chalcopyrite InGaP2 (I-42d); r²SCAN; energy relative to the P-4m2 structure -17.57 meV/atom